DFT results

crystal, space group, system, method, remark, result
BaPt₃Ni₂, P6/mmm, -, rev-vdW-DF2, -, average DOS within approximately ±0.2 eV of the Fermi level 0.905 states/eV per atom
VSnTaS₆, P3m1, -, HSE, -, average DOS within approximately ±0.2 eV of the Fermi level 0.242 states/eV per atom; spin polarization P close to the Fermi level 35.54 %; largest on-site spin moment 1.189 Bohr magnetons
MgSe2, I4/mcm, -, GGA-PBEsol, -, average DOS within approximately ±0.2 eV of the Fermi level 0.151 states/eV per atom
Nb₂VZn, P4/mmm, -, rVV10, -, average DOS within approximately ±0.2 eV of the Fermi level 0.909 states/eV per atom; mean Fermi velocity ⟨vF⟩ 3.167 10⁵ m/s
Sr₂Ca, I4/mmm, -, GGA-PBEsol, "doubtful: the average over energy may be far from the value at the Fermi level itself, and can even change the other way", average DOS within approximately ±0.2 eV of the Fermi level 1.162 states/eV per atom
PtNi₃, R3̄m, -, SOGGA, -, average DOS within approximately ±0.2 eV of the Fermi level 1.590 states/eV per atom; mean Fermi velocity ⟨vF⟩ 2.693 10⁵ m/s; spin polarization P close to the Fermi level -76.84 %; largest on-site spin moment 0.714 Bohr magnetons
HfRuCuSi₂, I4̄m2, -, GGA-PBEsol, -, average DOS within approximately ±0.2 eV of the Fermi level 0.650 states/eV per atom
Nb₄AlSnC₂, P6̄m2, -, optB88-vdW, -, average DOS within approximately ±0.2 eV of the Fermi level 0.451 states/eV per atom
Ta₃Nb₅, P4/mmm, -, mBEEF, -, average DOS within approximately ±0.2 eV of the Fermi level 1.466 states/eV per atom
Au₂MgZn, P4/mmm, -, GGA-PBEsol, -, average DOS within approximately ±0.2 eV of the Fermi level 0.239 states/eV per atom; arithmetic mean of the Voigt and Reuss shear moduli 28.30 GPa; isotropic Young's modulus in the Voigt–Reuss–Hill (VRH) scheme 78.32 GPa; elastic modulus C11 127.7 GPa; elastic modulus C12 106.4 GPa; elastic modulus C13 107.3 GPa
PtTe, R3̄m, +0.8% (0001) biaxial strain, OFR2, -, average DOS within approximately ±0.2 eV of the Fermi level 0.475 states/eV per atom; mean Fermi velocity ⟨vF⟩ 7.769 10⁵ m/s
CoPt₅, P4/mmm, -, vdW-DF-C09, -, average DOS within approximately ±0.2 eV of the Fermi level 1.413 states/eV per atom; spin polarization P close to the Fermi level -9.82 %; largest on-site spin moment 1.931 Bohr magnetons
W2N, P63/mmc, -, GGA-PBEsol, -, average DOS within approximately ±0.2 eV of the Fermi level 0.629 states/eV per atom
Ti₅Ge, Cmmm, in the Ti₅Sn lattice, r2SCAN+SOC, -, average DOS within approximately ±0.2 eV of the Fermi level 1.104 states/eV per atom
Rh₃Al₅, P4mm, -, WC, -, average DOS within approximately ±0.2 eV of the Fermi level 0.481 states/eV per atom
NiIn2, Fm-3m, "+2% biaxial strain in the (001) plane, other dimensions held", r²SCAN, -, "average DOS within approximately ±0.2 eV of the Fermi level 0.446 states/eV per atom; mean Fermi velocity ⟨vF⟩ 9.758 10⁵ m/s; E_strained − E_unstrained 9.898 meV/atom; average in-plane normal stress (+ tensile, − compressive) 3.828 GPa"
Mo2Cu, I4/mmm, on the lattice of Mo2Al, r²SCAN, -, "average DOS within approximately ±0.2 eV of the Fermi level 0.961 states/eV per atom; mean Fermi velocity ⟨vF⟩ 3.287 10⁵ m/s; free-carrier plasma energy averaged over all directions 5.239 eV; ab-plane unscreened plasma frequency 5.433 eV; Drude plasma frequency for light polarized along c 4.827 eV; product of resistivity and electron mean free path, averaged over directions 7.853 10⁻¹⁶ Ω m²"
NiCu₂In, P4/mmm, -, TPSS, -, average DOS within approximately ±0.2 eV of the Fermi level 0.468 states/eV per atom; mean Fermi velocity ⟨vF⟩ 6.113 10⁵ m/s
Ti₄Si₂CN, P3̄m1, -, r2SCAN+SOC, -, average DOS within approximately ±0.2 eV of the Fermi level 0.374 states/eV per atom
RuPdP, F4̄3m, -, LDA, -, average DOS within approximately ±0.2 eV of the Fermi level 0.378 states/eV per atom; mean Fermi velocity ⟨vF⟩ 7.434 10⁵ m/s; arithmetic mean of the Voigt and Reuss shear moduli 96.64 GPa; isotropic Young's modulus in the Voigt–Reuss–Hill (VRH) scheme 256.8 GPa; elastic modulus C11 480.7 GPa; elastic modulus C12 134.5 GPa
Ti₂TaAl₃, Pmmm, -, HSE, -, average DOS within approximately ±0.2 eV of the Fermi level 0.434 states/eV per atom; arithmetic mean of the Voigt and Reuss shear moduli 86.64 GPa; isotropic Young's modulus in the Voigt–Reuss–Hill (VRH) scheme 214.4 GPa; νH 0.237; polycrystalline longitudinal sound velocity 6.417 km/s; aggregate shear-wave velocity VS 3.765 km/s
HfV₂C₂N, P3m1, -, HSE, -, average DOS within approximately ±0.2 eV of the Fermi level 0.230 states/eV per atom
Hf₄AuN₂S, P6̄m2, -, BEEF-vdW, -, average DOS within approximately ±0.2 eV of the Fermi level 0.409 states/eV per atom
CuAl, Pm-3m, +0.8% biaxial strain in the (001) plane, GGA-PBEsol, -, average DOS within approximately ±0.2 eV of the Fermi level 0.310 states/eV per atom; mean Fermi velocity ⟨vF⟩ 8.833 10⁵ m/s